## reaction CoCp(CO)2* → CoCp(CO)* + CO* on Si-terminated CoSi2(111) precovered with 6.1 Co per nm², simulation cell of 1.49 nm² in the surface plane
rev-vdW-DF2 results
remark: this method missed its lab check on clean surfaces' barriers
saddle-point energy with respect to the gaseous reactant: -2.94 eV
coverage-induced shift of the transition-state energy from its clean-surface value, both relative to the gas phase: -2.46 eV

## gaseous WFCl4, name: tetrachlorofluorotungsten
G0W0@ωB97X-D3(BJ)//ωB97X-D3(BJ) results
remark: not checked against measurements
ionisation energy of occupied level 1, counted from the highest, degenerate levels grouped: 9.0 eV
ionisation energy of occupied level 2, counted from the highest, degenerate levels grouped: 11.5 eV
ionisation energy of occupied level 3, counted from the highest, degenerate levels grouped: 11.7 eV
ionisation energy of occupied level 4, counted from the highest, degenerate levels grouped: 11.9 eV
ionisation energy of occupied level 5, counted from the highest, degenerate levels grouped: 12.3 eV
ionisation energy of occupied level 6, counted from the highest, degenerate levels grouped: 12.9 eV